r2SCAN+rVV10 run on Cd2TiTe4 (#82) finished: E_f = -0.50 eV per atom
G0W0 from r2SCAN run on GaSbO4 (#14) finished: calculated G₀W₀ gap = 3.75 eV
DFT-PBEsol run on Nb2Co21C6 (#225) finished: G = 123 GPa, Young's modulus (Y) = 326 GPa
DFT-r2SCAN run on CoRh2 (#187) finished: average volume per atom = 13.0 Å³ per atom
DFT-r2SCAN run on Ta6Ir2Pt5Sn7 (C2), interstitial He finished: change in total cell magnetisation on addition of one helium atom = 0.00 μB
DFT-r2SCAN run on Sc2HfTiIr4 (#123) finished: density = 13.74 g/cm^3, E_hull (compound itself excluded from the hull) = 32 meV/atom, E_coh = 6.99 eV per atom, DOS at EF = 0.35 per eV per atom
DFT-r2SCAN run on Ta (#213) finished: E_f = 0.14 eV per atom
DFT-r2SCAN run on Fe6AlGe(113) surface (#123) finished: surface formation energy = 2.09 J/m²
r2SCAN+rVV10 run on Sn (#206) finished: G = 21 GPa, Young's modulus (Y) = 55 GPa; vs measured: Sn (I41/amd): Young's modulus = 55 GPa (298 K); Sn (β (tetragonal), I41/amd): shear modulus = 20.6 GPa
r2SCAN+D4 run on SbTe2(20-21) surface (#164) finished: electron work function = 4.78 eV
DFT-r2SCAN run on La2FePd6 (Fm-3m), (111) surface finished: surface formation energy = 1.24 J/m²
r2SCAN+rVV10 run on Ta2PtSe7(401) surface (#12) finished: electron work function = 5.33 eV
r2SCAN+rVV10 run on BeGaAsTe(201) surface (#17) finished: surface formation energy = 0.74 J/m²
r2SCAN+rVV10 run on YBi3S6 (#166) finished: G = 20 GPa, Young's modulus (Y) = 51 GPa
DFT-r2SCAN run on MnPd15S16 (#82) finished: compression modulus = 116 GPa
DFT-r2SCAN run on Sc3NiPt2 (P-3m1), (10-12) surface, no spin finished: electron work function = 3.62 eV